DFT results

Bi2InSbTeSe5 (Cm) by PBE+D3(BJ) → hole effective mass mh* harmonically averaged over directions 0.210 m_e, alloy formation enthalpy from the Cm parent compounds Bi2InSbTe6 and Bi2InSbSe6 6.483 meV atom⁻¹
ScBi3O4Se2 (Amm2) by DFT (PBE) → hole effective mass mh* harmonically averaged over directions 0.650 m_e, maximum zone-centre vibrational frequency of the computational cell 543.9 1/cm